Calculated properties

| Formula | Symmetry | Theory | Calculated least direct gap [eV] | Calculated band gap with spin-orbit coupling [eV] |
|---|---|---|---|---|
| barium monofluorophosphate | P2<sub>1</sub>/c, #14 | HSE06 | 7.32 | 7.32 |
| Cu2BeSnTe4 | Pc | HSE06 | 0.98 | 0.48 |